First-principles data

r2SCAN+rVV10 gives a SnS(100) slab (No. 19) (outermost layer Sn, subsurface Sn and S) a mean in-plane tensile surface stress of 0.0 N/m.
DFT (r2SCAN) gives a LaRhSn$_{2}$(001) slab (No. 63) (outermost layer LaRhSn$_{2}$, subsurface LaRhSn$_{2}$) a mean in-plane tensile surface stress of 1.8 N/m.
DFT (r2SCAN) gives a Hf$_{2}$NbIn(100) slab (No. 123) (outermost layer half a layer of Hf, subsurface NbIn) a mean in-plane tensile surface stress of 1.1 N/m.
DFT (r2SCAN) predicts that a Rb(100) slab (No. 229) (outermost layer Rb, subsurface Rb) has a mean in-plane tensile surface stress of 0.1 N/m.
DFT (r2SCAN) gives a La$_{3}$Ni$_{4}$P$_{4}$O$_{2}$(1013) slab (No. 139) (outermost layer Ni$_{2}$P$_{2}$O, subsurface La) a mean in-plane tensile surface stress of -0.4 N/m.
DFT (r2SCAN) predicts that a hcp Re(10$\bar{1}$0) slab (outermost layer Re, subsurface Re) has a mean in-plane tensile surface stress of 4.8 N/m.
DFT (r2SCAN) predicts that the (0001) surface of NaYbS2 (R-3m) (ending in half a plane of Na over S) has a mean in-plane tensile surface stress of -0.4 N/m.
DFT (r2SCAN) predicts that an Y$_{3}$ZrN$_{4}$(110) slab (No. 65) (outermost layer half a layer of Y, subsurface 2 N) has a mean in-plane tensile surface stress of 0.2 N/m.
DFT (r2SCAN) gives the (111) surface of Ca6TaO8 (Fm-3m) (ending in half a plane of Ca over O) a mean in-plane tensile surface stress of -0.3 N/m.
DFT (r2SCAN) predicts that a Cu$_{3}$AsS$_{4}$(102) slab (No. 121) (outermost layer Cu$_{3}$AsS$_{4}$, subsurface Cu$_{3}$AsS$_{4}$) has a mean in-plane tensile surface stress of 0.4 N/m.
DFT (r2SCAN) predicts that the (100) surface of Ag2RuF8 (C2/m) (ending in F over Ag) has a mean in-plane tensile surface stress of 0.6 N/m.
DFT (r2SCAN) gives a La$_{2}$Au(001) slab (No. 62) (outermost layer La, subsurface LaAu) a mean in-plane tensile surface stress of 0.8 N/m.
DFT (r2SCAN) gives the (103) surface of YMn2Ge2 (I4/mmm) (ending in Mn over Ge) a mean in-plane tensile surface stress of 1.2 N/m.
DFT (r2SCAN) gives the (101) face of V$_{2}$O(PO$_{4}$) (No. 141) (outermost layer half a layer of V, subsurface O) a mean in-plane tensile surface stress of -0.3 N/m.
DFT (r2SCAN) predicts that an YSc$_{4}$O(100) slab (No. 63) (outermost layer YSc$_{4}$O, subsurface YSc$_{4}$O) has a mean in-plane tensile surface stress of 0.5 N/m.
DFT (r2SCAN) predicts that the (101) surface of CaSc4Rh5 (P4/mmm) (ending in half a plane of CaRh over ScRh) has a mean in-plane tensile surface stress of 0.8 N/m.
DFT (r2SCAN) gives the (110) surface of pyrite-type ZnSe2 (Pa-3) (ending in Se over Zn2Se2) a mean in-plane tensile surface stress of 1.1 N/m.
r2SCAN+rVV10 predicts that a La$_{3}$P$_{2}$Te(0001) slab (No. 164) (outermost layer half a layer of Te, subsurface La) has a mean in-plane tensile surface stress of 0.3 N/m.
r2SCAN+U predicts that a Ba$_{5}$Mn$_{3}$O$_{12}$F(0001) slab (No. 176) (outermost layer half a layer of Ba, subsurface 3 O) has a mean in-plane tensile surface stress of 0.2 N/m.
DFT (r2SCAN) predicts that a Li$_{2}$B$_{10}$H$_{10}$(0001) slab (No. 181) (outermost layer 2 H, subsurface Li) has a mean in-plane tensile surface stress of 0.0 N/m.
DFT (r2SCAN) gives a PdAl$_{2}$(111) slab (No. 225) (outermost layer Al, subsurface Pd) a mean in-plane tensile surface stress of -2.1 N/m.
DFT (r2SCAN) gives a ScAu$_{3}$(100) slab (No. 59) (outermost layer ScAu$_{3}$, subsurface ScAu$_{3}$) a mean in-plane tensile surface stress of 2.0 N/m.
DFT (r2SCAN) gives a Sr$_{4}$Cu$_{2}$Fe$_{3}$O$_{8}$Se$_{2}$(001) slab (No. 139) (outermost layer half a layer of Cu, subsurface Se) a mean in-plane tensile surface stress of -0.5 N/m.
DFT (r2SCAN) predicts that the (110) surface of EuCu4Al8 (I4/mmm) (ending in half a plane of EuCu2 over 2 Al) has a mean in-plane tensile surface stress of 1.3 N/m.